Calculated properties

- orthorhombic Sr₂Co₃O₅ in Immm: BEEF-vdW net magnetization 0.71 μB/atom
- Y2AuMg in Fm-3m, +2% biaxial strain in the (111) plane, other dimensions held: WC density of states within about 0.2 eV of the Fermi energy 0.877 states/eV per atom, ⟨vF⟩ 3.313 10⁵ m/s
- orthorhombic CsKHgPb in Ama2: GGA-PBEsol average volume per atom 41.9 Å³/atom
- tetragonal Ti₃Al₄ in I4/mmm: GGA-PBEsol formation enthalpy -0.21 eV/atom
- tetragonal Sr₄TeSe₃ in I4/mmm: PET-MAD-S 1.6+D3(BJ) (machine-learned potential) average volume per atom 31.9 Å³/atom
- monoclinic Ti₃Nb₂Cr₂ in C2/m: r²SCAN average Cr-site bond length (14 nearest neighbors) 2.866 Å
- Co4PtCu in P-6: HSE calculated band gap Eg 0.00 eV
- orthorhombic Ca₂Ir₂Al in Immm: SCAN calculated band gap Eg 0.00 eV